Calculated properties

* amorphous In-Ga-Zn-O (In:Ga:Zn = 2:3:1), O atom (bonded to 2 In and 1 Ga; 2.67 Å from the defect) at interstitial H (charge -1; as H on metal; nearest metals In at 2.0 Å, In at 2.0 Å, Ga at 2.6 Å, Zn at 3.2 Å and In at 3.3 Å): r²SCAN (remark: such values missed their lab check; a learned potential made the glass; usually not the lowest form at this charge) quadrupole coupling C_Q of ¹⁷O 3.35 MHz, field-gradient asymmetry η 0.55
* amorphous In-Ga-Zn-O (In:Ga:Zn = 3:2:1), O atom (bonded to 1 In and 3 Zn at 1.93 to 2.08 Å), defect-free, quenched sample 3: r²SCAN (remark: such values missed their lab check; a learned potential made the glass; the sign means little, as η is near 1) quadrupole coupling C_Q of ¹⁷O -2.51 MHz, field-gradient asymmetry η 0.99
* a-InGaO (In:Ga = 1:5), O atom (bonded to 3 Ga at 1.78 to 2.03 Å), defect-free, quenched sample 3: r²SCAN (remark: such values missed their lab check; a learned potential made the glass) quadrupole coupling C_Q of ¹⁷O 4.84 MHz, field-gradient asymmetry η 0.41
* a-GaZnO (Ga:Zn = 1:1), O atom (bonded to 2 Ga and 1 Zn; 3.22 Å from the defect) at an O vacancy holding two H (charge 0; as two H on metals; the missing O was bonded to 2 Ga and 1 Zn; nearest metals Ga at 1.8 Å, Zn at 2.0 Å, Zn at 3.0 Å, Zn at 3.1 Å and Ga at 3.2 Å): LAK on r²SCAN geometries (remark: such values missed their lab check; a learned potential made the glass; includes a lasting rearrangement of the glass) quadrupole coupling C_Q of ¹⁷O 4.42 MHz
* a-InGaO (In:Ga = 3:1), O atom (bonded to 4 In; 3.46 Å from the defect) at an O vacancy holding one H (charge +1; as H on metal; the missing O was bonded to 4 In; nearest metals In at 1.9 Å, In at 2.3 Å, In at 2.6 Å, In at 2.8 Å and In at 3.3 Å): HSE06 on r²SCAN geometries (remark: such values missed their lab check; a learned potential made the glass) quadrupole coupling C_Q of ¹⁷O 2.71 MHz
* amorphous In-Ga-Zn-O (In:Ga:Zn = 5:1:6), O atom (neighbours Ga at 2.07 Å (which has 4 O), In at 2.16 Å (4 O), In at 2.18 Å (5 O), Zn at 2.18 Å (5 O); 2.15 Å from the defect) at an O vacancy (charge 0; the missing O was bonded to 2 In and 1 Ga; nearest metals In at 1.6 Å, Ga at 1.7 Å, In at 2.4 Å, Zn at 3.3 Å and In at 3.6 Å): r²SCAN (remark: such values missed their lab check; a learned potential made the glass; it may ionize in a larger cell) quadrupole coupling C_Q of ¹⁷O -2.34 MHz, field-gradient asymmetry η 0.77
* a-GaZnO (Ga:Zn = 2:1), O atom (bonded to 3 Ga; 2.65 Å from the defect) at an O vacancy (charge 0; the missing O was bonded to 2 Ga and 1 Zn; nearest metals Zn at 1.6 Å, Ga at 1.7 Å, Ga at 2.4 Å, Ga at 3.1 Å and Ga at 3.2 Å): r²SCAN (remark: such values missed their lab check; a learned potential made the glass) quadrupole coupling C_Q of ¹⁷O 6.78 MHz, field-gradient asymmetry η 0.25
* amorphous In-Ga oxide (In:Ga = 2:1), O atom (bonded to 3 In and 1 Ga; 3.98 Å from the defect) at interstitial H (charge -1; as a hydroxyl; nearest metals Ga at 2.4 Å, In at 2.5 Å, In at 2.7 Å, In at 2.9 Å and In at 3.0 Å): LAK on r²SCAN geometries (remark: such values missed their lab check; a learned potential made the glass; the structure isn't a minimum in HSE06; it may ionize in a larger cell; metals trap two of the electrons, and in HSE06 such forms are almost never as stable as charge +1) quadrupole coupling C_Q of ¹⁷O -2.35 MHz
* Ga2O3 in the amorphous phase, O atom (bonded to 2 Ga; 2.67 Å from the defect) at interstitial H (charge -1; as a hydroxyl; nearest metals Ga at 2.3 Å, Ga at 2.3 Å, Ga at 2.4 Å, Ga at 2.5 Å and Ga at 2.9 Å): LAK on r²SCAN geometries (remark: such values missed their lab check; a learned potential made the glass; metals trap two of the electrons; includes a lasting rearrangement of the glass) quadrupole coupling C_Q of ¹⁷O -5.24 MHz
* amorphous In-Ga-Zn-O (In:Ga:Zn = 1:4:1), O atom (of a hydroxyl; neighbours Ga at 1.84 Å (which has 5 O), Zn at 1.93 Å (4 O); H at 0.993 Å; 0.99 Å from the defect) at interstitial H (charge +1; as a hydroxyl; nearest metals Zn at 2.5 Å, Ga at 2.5 Å, Ga at 2.6 Å, Zn at 2.6 Å and Ga at 2.7 Å): HSE06 on r²SCAN geometries (remark: such values missed their lab check; a learned potential made the glass) quadrupole coupling C_Q of ¹⁷O 6.52 MHz, field-gradient asymmetry η 0.81
* amorphous In-Zn oxide (In:Zn = 1:1), O atom (bonded to 3 In and 1 Zn; 3.93 Å from the defect) at an O vacancy holding two H (charge +2; as one H on metal and a hydroxyl; the missing O was bonded to 3 In and 1 Zn; nearest metals Zn at 1.8 Å, In at 2.2 Å, In at 2.3 Å, In at 2.8 Å and In at 3.0 Å): HSE06 on r²SCAN geometries (remark: such values missed their lab check; a learned potential made the glass) quadrupole coupling C_Q of ¹⁷O 2.84 MHz
* a-GaZnO (Ga:Zn = 5:1), O atom (bonded to 2 Ga and 1 Zn; 3.34 Å from the defect) at interstitial H (charge -1; as a hydroxyl; nearest metals Ga at 2.3 Å, Ga at 2.4 Å, Ga at 2.6 Å, Zn at 2.7 Å and Ga at 3.1 Å): r²SCAN (remark: such values missed their lab check; a learned potential made the glass; metals trap two of the electrons) quadrupole coupling C_Q of ¹⁷O 5.98 MHz, field-gradient asymmetry η 0.42
* amorphous In-Ga-Zn-O (In:Ga:Zn = 1:3:6), O atom (bonded to 3 Ga; 3.98 Å from the defect) at an O vacancy holding two H (charge +2; as one H on metal and a hydroxyl; the missing O was bonded to 4 Zn; nearest metals Zn at 1.8 Å, Zn at 2.1 Å, Zn at 2.7 Å, Zn at 2.9 Å and Ga at 3.5 Å): LAK on r²SCAN geometries (remark: such values missed their lab check; a learned potential made the glass) quadrupole coupling C_Q of ¹⁷O 5.04 MHz
* amorphous InGaZnO4 cooled from the melt at 3 K/ps, O atom (bonded to 3 In and 1 Zn at 2.06 to 2.55 Å), defect-free, quenched sample 6: HSE06 on r²SCAN geometries (remark: such values missed their lab check; a learned potential made the glass) quadrupole coupling C_Q of ¹⁷O 1.91 MHz
* a-InZnO (In:Zn = 5:1), O atom (bonded to 2 In and 2 Zn at 2.02 to 2.36 Å), defect-free, quenched sample 6: HSE06 on r²SCAN geometries (remark: such values missed their lab check; a learned potential made the glass; the sign means little, as η is near 1) quadrupole coupling C_Q of ¹⁷O -3.38 MHz
* amorphous In-Ga-Zn-O (In:Ga:Zn = 1:2:1), O atom (bonded to 1 In, 2 Ga and 1 Zn at 1.85 to 2.33 Å), defect-free, quenched sample 6: HSE06 on r²SCAN geometries (remark: such values missed their lab check; a learned potential made the glass) quadrupole coupling C_Q of ¹⁷O 4.12 MHz